First-principles data

Formula, Case, Theory, Remark, Result
low-density a-InGaZnO4 (5.53 g/cm³) with interstitial Cl, "mean over sites, Fermi level at the conduction band minimum, against ½Cl2", HSE06 (relaxed in HSE06), a learned potential made the glass; not checked against measurements, formation energy in charge state -1 -1.09 eV
interstitial O2 molecule in a-InZnO with In:Zn = 1:1, "at a site beside a void where it rests at charge -1 as a superoxide ion, with O bonded to Zn at 1.99 Å, Zn at 2.09 Å, and O bonded to Zn at 2.32 Å, In at 2.41 Å, Fermi level at the conduction band minimum, against O2 gas", HSE06 (relaxed in HSE06), "a learned potential made the glass; not checked against measurements, and a related check on crystals missed; without dispersion; one site in one model", formation energy in charge state -1 1.29 eV
CH3CH adsorbed on the Al/Ni-terminated NiAl(110) surface, -, rev-vdW-DF2, this method missed its lab check, formation energy referenced to gas-phase CH4 and H2 2.15 eV
Al(dmap) adsorbed on Al-terminated θ-CuAl2(001), dmap: 1-dimethylamino-2-propoxide, r2SCAN+rVV10//rev-vdW-DF2, the same calculation in rev-vdW-DF2 missed its lab check, "formation energy referenced to solid Al and gas-phase CH4, H2O, NH3 and H2 2.83 eV"
"SiBr3 adsorbate on TaSi2(10-12), Si-terminated", -, RPBE//rev-vdW-DF2, the same calculation in rev-vdW-DF2 missed its lab check, "formation energy referenced to gas-phase HBr, SiH4 and H2 -2.17 eV"
adsorbed SiF2I on the Si-terminated (011) facet of PtSi (axes chosen so that b < a < c), -, r2SCAN+rVV10//rev-vdW-DF2, the same calculation in rev-vdW-DF2 missed its lab check, "formation energy relative to HF(g), SiH4(g), HI(g) and H2(g) -4.50 eV"
adsorbed B atom on Mo(111), -, optB88-vdW//rev-vdW-DF2, the same calculation in rev-vdW-DF2 missed its lab check, formation energy referenced to gas-phase BH3 and H2 -1.03 eV
CF/Rh(111), -, optB88-vdW//rev-vdW-DF2, the same calculation in rev-vdW-DF2 missed its lab check, "formation energy referenced to gas-phase CH4, HF and H2 1.11 eV"
oxygen interstitial (O_i) in amorphous In-Zn oxide with In:Zn = 1:2, "at a site where it rests at charge 0 as a peroxide ion, with O bonded to Zn at 1.97 Å, Zn at 2.08 Å, and O bonded to In at 2.13 Å, In at 2.23 Å, Zn at 2.42 Å, Fermi level at the conduction band minimum, against ½O2", HISS, "a learned potential made the glass; not checked against measurements, and a related check on crystals missed; one site in one model", formation energy in charge state 0 0.96 eV; formation energy in charge state -2 -0.54 eV
interstitial Cl in amorphous In-Ga oxide (In:Ga = 1:1), "at a site where it rests at charge -1 as a chloride ion, with Cl bonded to Ga at 2.24 Å, In at 2.49 Å, Fermi level at the conduction band minimum, against ½Cl2", r²SCAN, a learned potential made the glass; not checked against measurements; one site in one model, formation energy in charge state -1 -0.50 eV
substitutional nitrogen impurity (N_O) in amorphous In-Ga-Zn-O of composition In:Ga:Zn = 2:2:1, "O site originally coordinated by Ga (1.86 Å) and two In (2.09, 2.23 Å), EF at the CBM, referenced to ½N2 and ½O2", DD-PBE0, "a learned potential made the glass; not checked against measurements, and a related check on crystals missed; one site in one model", formation energy in charge state -1 3.36 eV
O vacancy near the amorphous SiO2/amorphous InGaZnO4 interface, "a-SiO2 side, 0.1 Å from interface 2, local coordination 2 In + 1 Si, Fermi level at the valence band maximum of a-InGaZnO4, O2 molecule reference", HISS, one site in one model; a nearby site is lower; a lower state of another sort isn't counted; not checked against measurements, defect formation energy in charge state +2 -0.15 eV
Cp adsorbed on Al-terminated γ-TiAl(110), -, rev-vdW-DF2, this method missed its lab check, formation energy referenced to gas-phase CH4 and H2 5.32 eV
"CH2CC adsorbate on Al3Ta(110), Al-terminated", -, RPBE//rev-vdW-DF2, the same calculation in rev-vdW-DF2 missed its lab check, formation energy referenced to gas-phase CH4 and H2 5.09 eV
Cl on O's site in amorphous In-Ga-Zn oxide (In:Ga:Zn = 1:1:4), "mean over sites, Fermi level at the conduction band minimum, against ½Cl2 and ½O2", HSE06 (relaxed in HSE06), a learned potential made the glass; not checked against measurements, formation energy in charge state +1 1.51 eV
Ta(CH3O)3(NH2) adsorbate on an ε-TaN(10-11) slab with N termination, -, r2SCAN+rVV10//rev-vdW-DF2, the same calculation in rev-vdW-DF2 missed its lab check, "formation energy referenced to solid Ta and gas-phase CH4, H2O, NH3 and H2 -3.79 eV"